Compound  Symmetry  Method  Result
CsLuCuSe3  P21/m  r2SCAN+rVV10  Drude plasma frequency 1.67 eV; √⟨v_F²⟩ 2.41 ×10⁵ m/s; bulk resistivity × electron mean free path 45.1 ×10⁻¹⁶ Ω m²; lowest plasma frequency ωp 0.70 eV; maximum Drude plasma frequency 2.41 eV; figure of merit ρλ along the optimal transport axis 22.1 ×10⁻¹⁶ Ω m²
ScMgAgIn  F-43m  DFT (r2SCAN)  shear elastic modulus 30.9 GPa; modulus of elasticity in tension 81.1 GPa; transverse contraction ratio 0.31; ρ_calc 5.96 g cm⁻³; bulk modulus −V(∂P/∂V) 71.9 GPa; AU 3.0
ZrAuGa  F-43m  r2SCAN shifted to the HSE06 gap  n∞ 4.38; electronic dielectric constant 19.2; n(589 nm) 5.60; direct optical absorption onset E_onset at 1 μm⁻¹ 1.02 eV; calculated offset of the absorption onset above the band gap 0.11 eV; direct optical absorption onset E_onset at 10 μm⁻¹ 1.42 eV
LaMgZn2Ge2  P-3m1  DFT (r2SCAN)  partial DOS of La 5d states at EF per eV and La atom 0.49; partial DOS of La 4f states at EF per eV and La atom 0.10; partial DOS of Zn 3d states at EF per eV and Zn atom 0.011; partial DOS of Ge 4s states at EF per eV and Ge atom 0.047; partial DOS of Ge 4p states at EF per eV and Ge atom 0.22
ZrZn2Ge2  Cmcm  DFT (r2SCAN)  reflectance at 450 nm 59 %; reflectance at 550 nm 60 %; reflectance at 633 nm 59 %; reflectance at 650 nm 59 %
LaScSe2  R3m  DFT (r2SCAN)  imaginary dielectric function ε2 (interband only) at 3 eV 1.9; imaginary dielectric function ε2 (interband only) at 5 eV 8.5
Cs3La2NpS6  C2/m  r2SCAN+rVV10  average volume of cesium atoms by Bader partitioning 37.3 Å^3; average volume of lanthanum atoms by Bader partitioning 21.7 Å^3; average volume of neptunium atoms by Bader partitioning 21.8 Å^3; average volume of sulfur atoms by Bader partitioning 33.9 Å^3
AgAsOSe  P21  DFT (r2SCAN)  n(O 2p) per atom summed over filled states 4.7; VBM-referenced center of mass of the occupied O 2p partial DOS -4.63 eV; n(Se 4p) per atom summed over filled states 4.6; VBM-referenced center of mass of the occupied Se 4p partial DOS -2.72 eV
PbEu2I6  R-3m  r2SCAN+rVV10  volume magnetization μ0M 0.42 T
La2Sb2O7  P1  DFT (r2SCAN)  E_above_hull 76 meV/atom; E_coh 5.53 eV atom⁻¹; ρ_calc 6.33 g cm⁻³; SOC-corrected formation energy -2.536 eV atom⁻¹
SrMoF6  C2/m  r2SCAN+U  me* 6.70 m_0
RhTaO4  Cmmm  hybrid DFT (HSE06)  calculated bandgap energy 1.2 eV
HgSn3SbAs  P21/m  r2SCAN+rVV10  perceptual lightness L* 92; CIE a* 0.00; b* (CIELAB color) 0.00; colour coordinate C* (CIELAB) 0.00
Rh(O2)F4  P-1  r2SCAN+rVV10 shifted to the HSE06 gap  n∞ 2.87; electronic dielectric constant 8.26; n(589 nm) 1.46; long-wavelength Δn 2.524; double refraction for 589 nm light 0.952; direct optical absorption onset E_onset at 1 μm⁻¹ 0.75 eV
PtCuZnGa  F-43m  DFT (r2SCAN)  imaginary dielectric function ε2 (interband only) at 0.5 eV 51; imaginary dielectric function ε2 (interband only) at 0.75 eV 18; imaginary dielectric function ε2 (interband only) at 1 eV 6.9; imaginary dielectric function ε2 (interband only) at 1.25 eV 3.8; imaginary dielectric function ε2 (interband only) at 1.5 eV 2.7; imaginary dielectric function ε2 (interband only) at 2 eV 1.4
DyPt2In  P63/mmc  DFT (r2SCAN)  shortest Pt–In distance 2.75 Å; shortest Dy–Pt distance 2.98 Å
Rb2PaNpSe4  P2/m  r2SCAN+rVV10  cell volume per atom 31 A^3/atom
Ir2ZnIn  Fm-3m  DFT (r2SCAN)  cell volume per atom 15 A^3/atom
Ca5V3O13  P63/m  DFT (r2SCAN)  n-type DOS effective mass 9.4 m_0; Nc at 300 K 7.2e+20 cm^-3; energy offset of the next same-spin conduction band 2.29 eV; hole effective mass mh* 10 m_0; density of states effective mass of holes 13 m_0; effective DOS Nv (T = 300 K) 1.2e+21 cm^-3
Y2Pd4ZnGa3  P-4m2  DFT (r2SCAN)  imaginary dielectric function ε2 (interband only) at 3 eV 6.4; imaginary dielectric function ε2 (interband only) at 5 eV 6.8
GaZrBr5  C2/c  r2SCAN + SOC  Eg (r2SCAN+SOC) 2.08 eV
Pt2Bi  C2/m  DFT (r2SCAN)  bismuth electric field gradient (Vzz) 24.3 ×10²¹ V/m²; EFG asymmetry parameter η at the Bi site 0.34; Bi quadrupolar coupling constant CQ (absolute value) 248 MHz; highest Bi NQR frequency 41.0 MHz
C12H14Cl2N2OSZn  P-1  r2SCAN+rVV10  energy offset between the first and second valence bands 0.01 eV
SrZnSb2  I4/mmm  r2SCAN+rVV10  calculated E_gap with SO coupling 0.00 eV